First-principles data

We ran PET-OMat-S (machine-learned potential) on SrC₆ (Pm3̄m) and found that its lowest zone-centre optic mode frequency (negative when imaginary) is -547.9 cm^-1. We ran PET-MAD-S 1.6 (machine-learned potential) on MgY₃Sn₂ (P4/mmm) and found that its lowest zone-centre optic mode frequency (negative when imaginary) is 63.82 cm^-1.